nitrogen on the oxygen site near the interface of a-Al₂O₃ on a-InGaZnO₄, a-Al₂O₃ side, 1.4 Å from interface 2, site with 3 Al nearest neighbors by HISS (remark: one site in one model; a metastable level in HSE06; includes a wider rearrangement of the stack; not converged with the cell's size; the same calculation in HSE06 missed its lab check) => thermodynamic charge-state transition energy (+3/+2) measured from the valence band top of amorphous InGaZnO₄ 2.26 eV